Simulation summary

| Formula | Space group | System | Functional | Remark | Theoretical Kane energy EP of the lowest direct interband transition [eV] |
|---|---|---|---|---|---|
| ν-DyBO3 | P-1 | gap: HSE06, wavelength: 589, thickness: 500 | r²SCAN | 4f levels left out | 0.20 |